{"compound": "tungsten sulfide selenide (WSeS)", "space_group": "P6̄m2, No. 187", "system": "F_S", "method": "r2SCAN+rVV10 with HSE06 band edges", "trap level Et − Ev (+/0) [eV]": 0.38, "donor ionization energy (+/0) [eV]": 0.80}
{"compound": "9R-caesium nickel fluoride(011̄2) slab", "system": "top layer a half layer of F, then Cs", "method": "r2SCAN+U", "theoretical Eg,surf [eV]": 4.22}